Simulation summary

According to HSE06, Si-site Cu complexed with H in the vicinity of the Si(001)–SiO₂ interface (at a depth of 3.6 Å in the Si from interface 1) (remark: one site in one model; this method missed its lab check) has an isotropic part of the 63Cu hyperfine tensor at the atom with the largest spin, charge state -1 of -46.4 MHz.
According to HSE06, Cu interstitial near the amorphous Al₂O₃/amorphous InGaZnO₄ interface (depth of 1.2 Å in amorphous InGaZnO₄ from interface 1, 4 O neighbor(s) in charge state +3, 3 O neighbor(s) in charge state +1) (remark: one site in one model; this method missed its lab check) has an isotropic part of the 63Cu hyperfine tensor at the atom with the largest spin, charge state +2 of -418.4 MHz.